DFT results

## amorphous InGaZnO4 quenched at 270 K/ps, In atom (with a share of the trapped electrons; neighbours O at 2.08, 2.13, 2.21 and 2.30 Å; nearest metal Zn at 2.96 Å; 1.92 Å from the defect) at an O vacancy (charge 0; the missing O was bonded to 2 In and 2 Zn; nearest metals Zn at 1.7 Å, In at 1.9 Å, In at 2.1 Å, Zn at 2.6 Å and Zn at 3.2 Å)
r²SCAN results
remark: not checked against measurements; a learned potential made the glass; with the core hole its sign may differ
initial-state contribution to the In 1s binding energy shift from the average over In atoms in the defect-free film: 0.33 eV
In 1s BE shift (initial state only, same atom, defective minus pristine): 0.31 eV

## non-crystalline SiO2 with 4.1 surface OH groups per square nanometer, reaction OH* + Si(nBu)(OH)3 → C4H11O3Si* + H2O (Si(nBu)(OH)3 = butyltrihydroxysilane), simulation cell cross-section 1.45 nm²
r2SCAN+rVV10 results
remark: not checked against measurements; one patch of a glass that a learned potential made; the reference surface relaxed to a lower form; the slab has a lower form
reaction energy to the adsorbed products, relative to the separated reactants: -0.88 eV
reaction energy from the separated reactants to the separated products: -0.67 eV
gaseous product desorption energy: 0.21 eV